Calculated properties

| crystal | system | functional | remark | result |
|---|---|---|---|---|
| monolayer GaSe-type InTe on a polar monolayer of α-In2Se3-type Ga2Se3 | √3×√3 on 2×2 cells, rotated by 30°, the polar layer strained to fit, the polar layer's dipole towards GaSe-type InTe, which lies on its fourfold side | rev-vdW-DF2 | not checked against measurements | conduction band offset (GaSe-type InTe's edge minus the polar layer's) -0.304 eV; conduction band edge of GaSe-type InTe relative to the vacuum below the polar layer -5.382 eV |
| monolayer GaSe-type AlS on a polar monolayer of α-In2Se3-type Ga2S3 | 1×1 on 1×1 cells, the polar layer strained to fit, the polar layer's dipole towards GaSe-type AlS, which lies on its fourfold side | r2SCAN+rVV10 | not checked against measurements | conduction band offset (GaSe-type AlS's edge minus the polar layer's) -0.720 eV; conduction band edge of GaSe-type AlS relative to the vacuum below the polar layer -5.681 eV |